We ran r2SCAN-D4//ωB97X-D3(BJ) on the gas-phase dissociative ionization e⁻ + nPrOH → C2H5⁺ + CH2OH + 2 e⁻ (parent molecule: 1-propanol) and found that its Eth (thermochemical, 0 K) is 11.52 eV.
When the (32-53) twin boundary in Mg-type Ru is calculated with r²SCAN (remark: not checked against measurements), the work of separation, W_sep is 4.93 J/m^2.
We ran HSE on Mg on Si's site next to a vacancy of Si in 4H-SiC (P63mc) (4H polytype, charge +1, spin 3/2, on the quasi-cubic site of Si and the quasi-cubic site of Si, about C1 symmetry, nucleus: Si with 4 C at 1.86 to 1.88 Å, 1.86 Å from the atom with the most spin) (remark: a state with opposed spins is lower; the ground state is unsure; the isotropic part lacks core polarization) and found that its Si-29 contact hyperfine constant is 10.4 MHz and its anisotropic HF interaction constant b for ²⁹Si (defined by A∥ = a + 2b) is 0.47 MHz.
When hydrogen in an interstitial position adjacent to a magnesium vacancy in rock-salt MgO (charge +1, spin 1, about Cs symmetry, nucleus: Mg with 6 O at 2.00 to 2.23 Å, 4.81 Å from the atom with the most spin) is calculated with HSE (remark: HSE06, which gave the structure, may spread the hole too far), the e²qQ/h for ²⁵Mg is 4.92 MHz, the asymmetry parameter of the electric-field-gradient (EFG) tensor is 0.05, the local spin population from Voronoi analysis is 0.005 electrons, the l = 0 projected spin population in the atom's PAW sphere is -0.002 electrons and the d-projected spin magnetization within the atom's PAW sphere is 0.002 electrons.
We ran RPBE-D3//r2SCAN+rVV10 on Si2Cl6 adsorption on clean P4_2/mnm SnO2(110) (coverage 0.78 per nm², reacted: split into SiOCl3 (with O from the surface, unbound), SiCl2 (on O) and Cl (on Sn), 1 Si-Si and 1 Si-Cl bonds opened) (remark: not checked against measurements; electrons probably enter the slab's conduction band, so it's sensitive to the cell and method; depends on the slab's thickness; other products may be lower) and found that its energy of reactive adsorption from the gas phase, negative for exothermic adsorption is -4.59 eV.
When hexagonal Hf5Si3 (P6_3/mcm, no. 193) is calculated with RPBE//rev-vdW-DF2, the enthalpy of formation at 298 K (harmonic approximation) is -0.720 eV atom⁻¹.
We ran r2SCAN+rVV10//rev-vdW-DF2 on the loss of one O atom from adsorbed CH3O to the Al/Sc-terminated Al3Sc(111) surface, leaving CH3* and O* (remark: not checked against measurements) and found that its ΔrE for separately adsorbed species is -1.42 eV.
We ran PBE0-D3(BJ) on the gas-phase reaction Ga(Me-amd) + H2O → Ga(OH) + HMe-amd (Me-amd: N,N'-dimethylacetamidinato) (remark: not checked against measurements) and found that its ΔH_rxn at 298 K is -3.7 kJ/mol and its reaction entropy ΔSr (298 K, 1 bar) is 7 J/(mol K).
When an ordered monolayer of the carboxylic acid C11H5F17O2 (R-COOH → RCOO* + H*, R = 1H,1H,2H,2H-perfluorodecyl, H* on a surface anion) on clean Cu2O(111) (2.15 molecules per nm², 2 per cell) is calculated with rev-vdW-DF2 (remark: this kind of calculation missed its lab check; a non-stoichiometric surface may be more stable; protons moved, so the layer isn't quite the equation's product; includes a rearrangement of the surface), the SAM thickness (uncoated surface's top atom to molecules' top atom, H atoms excluded) is 10.0 angstrom.
When the reaction N-H* + AlHMe2 → N-AlMe2* + H2 (AlHMe2 = hydridodimethylaluminium) on amorphous Si3N4 with 4.3 NH2 and 4.3 NH per nm² (1.16 nm² cell, gas at 10 Pa) is calculated with transition-state theory on HSE06-D3(BJ)//r2SCAN+rVV10 (remark: r2SCAN+rVV10 missed its lab check on sticking probabilities; a higher saddle may lie on the way; its edge-sharing tetrahedra may be unusually reactive; one patch of a glass that a learned potential made; the slab has a lower form), the log10 of net reaction events per site per second at 150 °C, disregarding competing reactions is 4.3, the log10 of net reaction events per site per second at 250 °C, disregarding competing reactions is 4.5, the log10 of net reaction events per site per second at 350 °C, disregarding competing reactions is 4.4 and the log10 of net reaction events per site per second at 450 °C, disregarding competing reactions is 4.4.
We ran HSE06 on r2SCAN geometries on a Zn atom (bonded to 4 O; 2.68 Å from the defect) at an O vacancy holding two H (charge +2; as one H on metal and a hydroxyl; the missing O was bonded to 2 In and 1 Zn; nearest metals In at 2.1 Å, In at 2.1 Å, Zn at 2.6 Å, Zn at 3.6 Å and Zn at 3.6 Å) in amorphous InGaZnO4 of low density (5.53 g/cm³) (remark: such values missed their lab check; a learned potential made the glass) and found that its ⁶⁷Zn NQCC (C_Q) is 27.5 MHz.
We ran transition-state theory on r2SCAN+rVV10 on the reaction [C2H3O2]* + MoO2Br2 → Br* + [C2H3O2]MoO2Br* at a full inhibitor layer of acetic acid (bound by AcOH + OH* → C2H3O2* + H2O; 5.4 per nm²) on amorphous Al2O3 film surface with an areal OH density of 7.2/nm² (1.11 nm² cell, gas at 10 Pa) (remark: not checked against measurements; from a constrained structure, not a true saddle; one patch of a glass that a learned potential made; the reference layer relaxed to a lower form; the slab has a lower form; with estimated vibrations) and found that its log10(ν / s⁻¹) of the reaction out of the adsorbed state at 400 °C is 13.2 and its decadic logarithm of the rate coefficient in s⁻¹ for reaction out of the adsorbed state at 400 °C is 2.4.
We ran HISS on an O vacancy near the interface of orthorhombic Hf0.5Zr0.5O2(100) on amorphous SiO2 (5.7 Å into the amorphous SiO2 from interface 1, at a site bonded to 2 Si) (remark: one site in one model; a metastable level in HSE06; includes a wider rearrangement of the stack; not converged with the cell's size; the same calculation in HSE06 missed its lab check) and found that its thermodynamic transition level (+2/+1) with respect to the valence band maximum of orthorhombic Hf0.5Zr0.5O2 is 3.97 eV and its thermodynamic transition level (+1/0) with respect to the valence band maximum of orthorhombic Hf0.5Zr0.5O2 is 3.64 eV.
We ran r2SCAN+rVV10 on monoclinic (P21/c) ZrO2 with Ti on 6.25% of the cation sites (stress-free, one quasi-random Zr30Ti2O64 cell) (remark: not checked against measurements) and found that its computed bandgap energy (counting any defect levels) is 3.4 eV.
We ran PBE0-D3(BJ)//ωB97X-D3(BJ) on the gas-phase dissociative electron attachment e⁻ + Zr(NMe2)3 → Zr(NMe2)2⁻ + NMe2 (remark: not checked against measurements) and found that its Eth (thermochemical, 0 K) is 3.48 eV.
When an isolated system of two neutral argon atoms (lowest electronic state found, head-on collision, by centre-of-mass energy) is calculated with scalar-relativistic LDA (remark: the same calculation in r2SCAN missed its lab check on noble gases' repulsion below 80 eV), the distance of closest approach at 1 eV is 2.352 angstrom, the distance of closest approach at 3 eV is 2.068 angstrom, the distance of closest approach at 10 eV is 1.713 angstrom, the distance of closest approach at 30 eV is 1.343 angstrom, the distance of closest approach at 100 eV is 0.979 angstrom and the distance of closest approach at 300 eV is 0.714 angstrom.
We ran r2SCAN+rVV10 on the reaction MoOF4 → MoF4* + O* at a full inhibitor layer of aniline (bound by aniline → C6H6N* + ½ H2; 2.0 per nm²) on W(110) (clean surface) (1.48 nm² cell) and found that its reacting Mo–O bond distance at the saddle point is 2.27 angstrom, its reacting Mo–W bond distance at the saddle point is 2.53 angstrom and its reacting O–W bond distance at the saddle point is 2.04 angstrom.
We ran transition-state theory on rev-vdW-DF2//r2SCAN+rVV10 (no better than guessing on published processes) on the initial uptake of HfCl4 after the inhibitor bis(dimethylamino)dimethylsilane (100 Pa; a full layer wherever it stays) on NH2/NH-terminated a-Si3N4 (4.3 and 4.3 nm⁻², respectively) versus OH-terminated a-SiO2 (4.1 nm⁻²) (precursor at 10 Pa) (remark: this method missed its lab check on sticking probabilities; first steps on ideal surfaces, not a film's selectivity; one patch of a glass that a learned potential made; the slab has a lower form; this approach missed its lab check on selectivity; uptake on Si3N4 may be too high; uptake on SiO2 is rough) and found that its log10 of the uptake rate ratio of Si3N4 to SiO2 at 150 °C is 1.6 and its log10 of the uptake rate ratio of Si3N4 to SiO2 at 250 °C is 2.2.
When the gas-phase reaction PI → P + I is calculated with r2SCAN-D4//PBE0-D3(BJ), the BDE_298 is 226.3 kJ/mol.
When one S atom captured by the Ni monovacancy in orthorhombic NiSi (Pnma, no. 62) (S next to 4 Si and 1 Ni) is calculated with r²SCAN (remark: not checked against measurements), the vacancy trapping energy of interstitial sulfur neglecting zero-point energy (positive when trapping is favorable) is 2.08 eV and the Eb of interstitial S to the vacancy (with ZPE, Eb > 0 for attraction) is 2.08 eV.
We ran BEEF-vdW on rescaled rev-vdW-DF2 geometries on B in place of one Ni atom 0.7 Å below the Si-terminated NiSi2(111) surface (remark: the same calculation in rev-vdW-DF2 missed its lab check on pure metals) and found that its substitution energy of B for Ni (B referenced to gas-phase BH3 minus 3/2 H2, Ni to ferromagnetic bulk Ni) is 1.76 eV and its impurity segregation energy, E(this site) − E(same site type 3.8 Å deep) is -0.43 eV.
We ran PBE0-D3(BJ) on r2SCAN+rVV10 geometries on one CO molecule in organosilicate glass (SiCOH) with 25% of its bridges as Si-CH2-Si (Si32C16O48H32 model) (remark: not checked against measurements; the glass is a bond-switching model; in some cells the top is approximate, as no saddle converged) and found that its 5-cell median of the bottleneck energy on the easiest permeation path through the glass, relative to the permeant in vacuum is 0.51 eV and its median diffusion activation energy ED (5 cells, maximum along the most favourable pathway through the glass, measured from the most stable site) is 0.83 eV.
We ran LAK + Boltzmann transport with a constant relaxation time on MnP-type RhSb (r2SCAN structure, axes b < a < c) (remark: the same calculation in r2SCAN missed its lab check on Hall coefficients for a constant mean free path; the mean Hall coefficient's sign depends on the scattering that is assumed) and found that its low-field ordinary Hall constant at 295 K for a field applied along the a direction (positive if hole-like) is 3.30 ×10⁻¹⁰ m³/C, its ordinary RH (B ∥ b, B → 0, 295 K) is -4.72 ×10⁻¹⁰ m³/C, its low-field ordinary Hall coefficient RH at 295 K for B ∥ c is 6.63 ×10⁻¹⁰ m³/C and its ordinary RH at 295 K (low-field limit, directional average, negative if electron-like) is 1.73 ×10⁻¹⁰ m³/C.
When perovskite-type SrTiO3 in which lanthanum replaces 1 of the strontium atoms and nitrogen replaces 1 of the oxygen atoms in 4 formula units (lowest arrangement found, stress-free, space group P1, pseudocubic axes a ≤ b ≤ c) is calculated with LDA (remark: not checked against measurements), the lattice constant a is 3.835 angstrom, the cell length b is 3.838 angstrom, the length of lattice vector c is 3.917 angstrom, the volume per f.u. is 57.65 Å³, the average M–X–M angle between connected octahedra is 166.4 degrees and the maximum angular distortion of the unit cell from 90° is 0.1 degrees.